Computed values

[PBEsol (partly with r2SCAN force constants) + T-matrix and Boltzmann transport] 4H-SiC, W(C) defect, 4H polytype, hexagonal (h) C site, neutral, W relaxed off the site, like an interstitial beside a vacancy, 1e20 defects/cm³, averaged over directions (remark: the same calculation in r2SCAN missed its lab check; from a small supercell, whose images affect the defect strongly): κL at 200 K = 132 W m-1 K-1, κL at 400 K = 77.1 W m-1 K-1, κL at 600 K = 58.7 W m-1 K-1